Calculated properties

## MnGa2Se4 (I-42m)
r²SCAN, quasi-harmonic to first order results
direction-averaged linear expansion coefficient α_L(300 K) computed with the r2SCAN functional: 7.8 ppm/°C
linear thermal expansivity α averaged from 300 K to 1000 K using the r2SCAN meta-GGA: 8.3 ppm/°C
average Grüneisen parameter at 300 K (r2SCAN): 0.60
r2SCAN thermal pressure coefficient at 300 K: 0.95 MPa/K

## In₄MgSc₃ (No. 139)
GGA-PBEsol results
volume: 21.5 A^3/atom

## Ge₄La₃Pd₇ (No. 71)
r²SCAN results
theoretical density: 8.96 g/cc
energy relative to competing phases: 73 meV per atom
E_coh: 4.81 eV per atom
total density of states (TDOS) at E_F: 0.70 per eV per atom

## Pd₇Se₄(221) surface (No. 18)
r²SCAN results
specific surface energy: 0.87 J/m2

## Hg₅SeTe₄ (No. 160)
HSE06 with spin-orbit coupling results
Weyl node separation (nodes closest to E_F, HSE06): 0.00 Å⁻¹
log₁₀ of the HSE06 free-electron density n (cm⁻³) at 300 K: 18.3

## Lu3Au3Sb4 (I-43d), temperature: 600, bands: hse06, doping: 19
Boltzmann transport at a constant relaxation time (r²SCAN's bands fitted to HSE06's, without spin-orbit coupling) results
Seebeck coefficient at 600 K and an electron concentration of 10¹⁹ cm⁻³ in the constant relaxation time approximation: -379 uV/K
transport effective mass at an electron density of 10¹⁹ cm⁻³ and 600 K: 0.28 m0
Fermi surface complexity factor at an electron concentration of 10¹⁹ cm⁻³ and 600 K: 6.1
maximum n-type power factor at 600 K (τ = 10 fs): 37.3 μW/(cm K²)
peak thermoelectric power factor (PF) for electrons along the most favorable axis at 600 K with a constant relaxation time of 10 fs: 37.3 μW/(cm K²)
ratio of the maximum n-type power factor along the best axis to the worst-axis power factor at the same carrier concentration and 600 K: 1.0

## Ba₂InNa₂ (No. 139)
r²SCAN results
E_form: -0.26 eV per atom

## CsCeCuS3 (Cmcm)
r²SCAN+rVV10 results
r2SCAN-BTE κ_l ∥ a at 300 K: 3.26 W/mK
κ_L along b at 300 K (r2SCAN, phonon BTE): 1.10 W/mK
c-axis κ_lat at 300 K from first-principles Boltzmann transport (r²SCAN): 2.54 W/mK
κ-weighted median phonon MFP (r2SCAN, BTE, 300 K): 16.3 nm
isotopically pure average lattice thermal conductivity at 300 K (r2SCAN, BTE): 2.32 W/mK
four-phonon scattering rate of heat-carrying phonons normalized to their total rate at 300 K (Boltzmann equation, r2SCAN functional): 13.7 %

## zinc indium selenide (No. 164)
r²SCAN+rVV10 results
r2SCAN-BTE κ_l ∥ a at 300 K: 4.90 W/mK
κ_L along b at 300 K (r2SCAN, phonon BTE): 4.90 W/mK
c-axis κ_lat at 300 K from first-principles Boltzmann transport (r²SCAN): 0.71 W/mK
κ-weighted median phonon MFP (r2SCAN, BTE, 300 K): 32.9 nm
isotopically pure average lattice thermal conductivity at 300 K (r2SCAN, BTE): 3.56 W/mK
four-phonon scattering rate of heat-carrying phonons normalized to their total rate at 300 K (Boltzmann equation, r2SCAN functional): 10.9 %

## NbSnTi₂ (No. 63)
r²SCAN, from the optical spectrum results
plasma frequency of the Drude term: 2.93 eV

## Mn₃Rb₂Te₄ (No. 72)
Boltzmann equation in r²SCAN results
r2SCAN BTE coherent share of κ_lat at 300 K: 13.78 %
mean ratio of phonon line width to phonon frequency at 300 K (DFT-BTE, r2SCAN): 2.38 %

## lead tetraborate(110) surface (No. 31)
r²SCAN results
specific surface energy: 0.83 J/m2

## GaSiTe (No. 166)
G0W0 with spin-orbit coupling results
calculated energy gap: 1.38 eV

## Cu₃Mn₂O₄S₄Sr₄ (No. 72)
r²SCAN results
volume: 16.1 A^3/atom

## LaN₃O₃SrTa₂ (No. 1)
HSE results
volume: 13.2 A^3/atom

## Pt₃RhSb₈ (No. 10)
r²SCAN+rVV10 results
total magnetic moment per atom: 0.00 Bohr magnetons per atom